MnTl2GeCl6 (R-3, no. 148); BEEF-vdW (remark: not the ground state; doubtful: it includes the strain energy of another functional's geometry); formation energy -1.12 eV/atom